Computed values

[r2SCAN meta-GGA] NbRe (space group Cmmm), dilute Fe solute: dissolution energy of iron = 0.54 eV, solution energy of Fe at the solubility limit = 0.54 eV, misfit volume of Fe = -1.7 Å³
[r2SCAN meta-GGA] V6C5 (space group P3112), dilute Fe solute: dissolution energy of iron = 1.13 eV, solution energy of Fe at the solubility limit = 1.13 eV, misfit volume of Fe = 0.0 Å³
[r2SCAN meta-GGA] Ti8CN2 (space group C2/m), isolated Fe solute atom: dissolution energy of iron = 0.98 eV, solution energy of Fe at the solubility limit = 1.44 eV, misfit volume of Fe = -6.2 Å³
[r2SCAN meta-GGA] ordered Zr0.5Ti0.5N (space group R-3m), isolated Fe solute atom: dissolution energy of iron = 0.38 eV, solution energy of Fe at the solubility limit = 0.38 eV, misfit volume of Fe = -4.0 Å³
[r2SCAN meta-GGA] MnGe2 (space group I4/mcm), dilute Fe solute: dissolution energy of iron = -0.34 eV, solution energy of Fe at the solubility limit = -0.12 eV, misfit volume of Fe = 1.1 Å³
[r2SCAN meta-GGA] Ti4BN2 (space group Cmcm), isolated Fe solute atom: dissolution energy of iron = 1.00 eV, solution energy of Fe at the solubility limit = 1.14 eV, misfit volume of Fe = 6.5 Å³
[r2SCAN meta-GGA] Al2Ti5C3 MAX phase, isolated Fe solute atom: dissolution energy of iron = 1.16 eV, solution energy of Fe at the solubility limit = 1.36 eV, misfit volume of Fe = -2.0 Å³
[r2SCAN meta-GGA] Hf5Si4 (space group P4_12_12), isolated Fe solute atom: dissolution energy of iron = 0.49 eV, solution energy of Fe at the solubility limit = 0.83 eV, misfit volume of Fe = -9.1 Å³